Crystal, Space group, System, Theory, Remark, Result
LaTlF4, "P4/mmm, No. 123", -, DFT-PBEsol, -, "lowest zone-center optical phonon frequency (negative if imaginary) 54.03 cm^-1; Tr(κ_L)/3 at 300 K 1.772 W/mK; κ_L perpendicular to c at 300 K 2.060 W/mK; κ_L,c(300 K) 1.198 W/mK; directionally averaged lattice thermal conductivity at 300 K without isotope scattering 1.772 W/mK"
AuNbTiTa, "P4mm, No. 99", fixed HfTiNbAu cell, PET-OMat-S (machine-learned potential), -, lowest zone-center optical phonon frequency (negative if imaginary) 79.04 cm^-1
Nb2LiKO6, "R3m, No. 160", -, r2SCAN+D3(BJ)-ATM, -, lowest zone-center optical phonon frequency (negative if imaginary) -66.84 cm^-1; average high-frequency dielectric constant 4.673; long-wavelength refractive index n_∞ averaged over polarisation directions 2.162; birefringence Δn (n_e − n_o) -0.118
YPd5Sb, P4/mmm, -, SevenNet-0 (machine-learned potential), -, lowest zone-center optical phonon frequency (negative if imaginary) 74.49 cm^-1
Ga7PSb6, "I-4m2, No. 119", -, PET-OMAD-S (machine-learned potential), -, lowest zone-center optical phonon frequency (negative if imaginary) 35.69 cm^-1; Tr(κ_L)/3 at 300 K 13.92 W/mK; κ_L perpendicular to c at 300 K 16.05 W/mK; directionally averaged lattice thermal conductivity at 300 K without isotope scattering 14.13 W/mK
AlBaSr2, "P4mm, No. 99", fixed Sr2CaAl cell, SevenNet-0 (machine-learned potential), doubtful: it relaxed to a cell whose proportions differ from the given one's by over 8%, lowest zone-center optical phonon frequency (negative if imaginary) 44.34 cm^-1
ZrTe2S, "P21/m, No. 11", fixed TiTe2S cell, rVV10, -, lowest zone-center optical phonon frequency (negative if imaginary) 57.83 cm^-1
Zn3CdSe3Te, "Pmm2, No. 25", under uniaxial strain of +2.4% in the [010] direction, DFT-PBEsol, -, lowest zone-center optical phonon frequency (negative if imaginary) 45.10 cm^-1
PdTa2Sb3, "P-4m2, No. 115", -, PET-OMAD-S (machine-learned potential), -, lowest zone-center optical phonon frequency (negative if imaginary) 80.41 cm^-1
Ba2TaSnO6, P4/mmm, -1.5% uniaxial strain along [110], DFT-HSE06, -, lowest zone-center optical phonon frequency (negative if imaginary) 75.07 cm^-1
Au3Cu2Sn, R32, -, DFT-HSE06, -, lowest zone-center optical phonon frequency (negative if imaginary) 12.01 cm^-1
AuNiTe, "F-43m, No. 216", -, DFT-HSE06, -, lowest zone-center optical phonon frequency (negative if imaginary) 93.85 cm^-1
ordered Sr0.2Ca0.8O, "C2/m, No. 12", -, DFT-PBEsol, -, lowest zone-center optical phonon frequency (negative if imaginary) 130.3 cm^-1; average high-frequency dielectric constant 3.866; long-wavelength refractive index n_∞ averaged over polarisation directions 1.966
Sr3Se2Te, "P-3m1, No. 164", -, DFT-r2SCAN, -, "lowest zone-center optical phonon frequency (negative if imaginary) 70.85 cm^-1; Tr(κ_L)/3 at 300 K 7.221 W/mK; κ_L perpendicular to c at 300 K 7.100 W/mK; κ_L,c(300 K) 7.464 W/mK; directionally averaged lattice thermal conductivity at 300 K without isotope scattering 7.505 W/mK"
Zn7CdSe2Te6, "Pmm2, No. 25", -1.6% (010) biaxial strain, DFT-r2SCAN, -, lowest zone-center optical phonon frequency (negative if imaginary) 31.37 cm^-1; average high-frequency dielectric constant 7.547; long-wavelength refractive index n_∞ averaged over polarisation directions 2.747
AsSeCl, C2/m, at 4 GPa, rVV10, -, lowest zone-center optical phonon frequency (negative if imaginary) 69.72 cm^-1
MnTi4, "I4/m, No. 87", fixed Ti4Mo cell, SevenNet-l3i5 (machine-learned potential), -, lowest zone-center optical phonon frequency (negative if imaginary) 78.94 cm^-1
AgCaGe, "P63/mmc, No. 194", -, DFT-PBEsol, -, lowest zone-center optical phonon frequency (negative if imaginary) 22.46 cm^-1
In3HfSc2, "P4/mmm, No. 123", -, PET-OMAD-S (machine-learned potential), -, lowest zone-center optical phonon frequency (negative if imaginary) 61.90 cm^-1
CaPd2P4, I4/mmm, on the lattice of BaPd2P4, DFT-HSE06, -, lowest zone-center optical phonon frequency (negative if imaginary) 28.00 cm^-1
CaHg4S3Te2, R3m, -, PET-MAD-S 1.6 (machine-learned potential), -, lowest zone-center optical phonon frequency (negative if imaginary) 11.67 cm^-1
BiAg2SbSe4, "P2/m, No. 10", -, DFT-r2SCAN, -, lowest zone-center optical phonon frequency (negative if imaginary) 29.58 cm^-1
Rb2TeO3, P321, -, DFT-r2SCAN, -, lowest zone-center optical phonon frequency (negative if imaginary) 60.62 cm^-1; average high-frequency dielectric constant 2.692; long-wavelength refractive index n_∞ averaged over polarisation directions 1.641; birefringence Δn (n_e − n_o) -0.043
Cd4ZnBeSe6, "Cm, No. 8", -, PET-OMAD-S (machine-learned potential), -, lowest zone-center optical phonon frequency (negative if imaginary) 40.02 cm^-1